Task: estimate the PBEsol+DMFT at 600 K, paramagnetic result for FeS2O6F2 [P1] (double counting: following, kelvin: 600).
Answer: largest persistent on-site moment along one axis in the paramagnetic DMFT solution 3.9 Bohr magnetons and largest single-axis instantaneous local moment from dynamical mean-field theory 3.90 Bohr magnetons

Q: What does r2SCAN give for RbNaCrO4 [P3]?
A: The rigidity modulus is 17.9 GPa and the E is 46 GPa.